First-principles data

PET-OMat-S (machine-learned potential) run on CoGe3Ni2Si3 [I-4m2, #119] finished: B0 = 135 GPa